With PBE, we obtain for a (10-10)-oriented film of GaP (gallium monophosphide) (slab thickness of about 10 Å) an EA of 3.8 eV. Calculations on the (10-10) surface of TiCoSi in P-62m (15.5 Å film) with PBEsol yield a surface energy of 3.1 J/m^2. With LDA, we obtain for a (101) slab of W2B (tungsten hemiboride) in I4/mcm (thickness t = 5.4 Å) (remark: doubtful: it includes the strain energy of another functional's geometry) a surface energy of 4.0 J/m^2. Calculations on the (100) surface of Ga4AlAs5 in Imm2 (8.1 Å film) with PET-MAD-S 1.6 (machine-learned potential) yield a surface energy of 0.7 J/m^2.